Simulation summary

Crystal	Symmetry	System	Functional	Result
trigonal TiMn$_{2}$Se$_{6}$	P$\bar{3}$m1	pressure: 4 GPa	PBEsol+SOC	electronic DOS in a window of about ±0.2 eV centered on the Fermi energy 0.495 states/eV per atom; largest local spin magnetic moment μ$_{spin}$ 2.838 Bohr magnetons; maximum absolute site-resolved orbital moment m$_{orb}$ 0.031 Bohr magnetons
ZrV2WN2	I-4m2	-	PET-MAD-S 1.6 (machine-learned potential)	cell volume per atom 12 A^3/atom
hexagonal SrIr$_{3}$Ga$_{2}$	P6/mmm	-	PET-OMAD-S (machine-learned potential)	formation energy from the elements -0.5 eV/atom
Zr5Si2C3	R-3m	on the lattice of Zr5Ga2C3	GGA-PBEsol	calculated E$_{gap}$ 0.0 eV